Computed values

amorphous InGaZnO4 of low density (4.75 g/cm³), O atom (neighbours Ga at 1.83 Å (which has 4 O), Zn at 1.86 Å (3 O), Ga at 1.92 Å (3 O); 2.27 Å from the defect) at an O vacancy (charge 0; the missing O was bonded to 1 In, 1 Ga and 1 Zn; nearest metals Ga at 1.5 Å, In at 1.9 Å, Zn at 2.2 Å, Ga at 3.3 Å and Ga at 3.4 Å)
functional: DFT (r2SCAN)
remark: not checked against measurements; a learned potential made the glass; with the core hole its sign may differ
initial-state contribution to the O 1s binding energy shift from the average over O atoms in the defect-free film: 0.31 eV
O 1s BE shift (initial state only, same atom, defective minus pristine): 0.66 eV

amorphous multicomponent oxide with In, Ga and Zn cations in a mole ratio of 1:3:2, O atom (bonded to 1 In and 2 Ga; 2.41 Å from the defect) at an O vacancy holding one H (charge +1; as H on metal; the missing O was bonded to 1 In, 1 Ga and 1 Zn; nearest metals Zn at 1.7 Å, Ga at 2.0 Å, In at 2.6 Å, Ga at 3.1 Å and Ga at 3.2 Å)
functional: DFT (r2SCAN)
remark: not checked against measurements; a learned potential made the glass; without the cell's charged background, about 0.2 eV higher per unit of positive charge; with the core hole its sign may differ
initial-state contribution to the O 1s binding energy shift from the average over O atoms in the defect-free film: 0.77 eV
O 1s BE shift (initial state only, same atom, defective minus pristine): 0.50 eV